Calculated properties

We ran HSEsol on ordered Hf0.5Ti0.5O2 (No. 115) (cell parameters taken from HfZrO4) and found that its calculated E_g^dir is 3.647 eV.